Calculated properties

| compound | symmetry | case | theory | theoretical widest gap near the Fermi level [eV] | theoretical gap between filled and empty levels [eV] | lab value |
|---|---|---|---|---|---|---|
| LiNaTe | P6̄2m | Bi substitutional on Te (next to 6 Li and 3 Na), 5.56% Bi doping | DFT-LDA | 1.805 | 0.000 | - |
| LaLuO3 | Pnma | - | HISS | 7.177 | 7.177 | optical gap = 5.6 eV (perovskite) |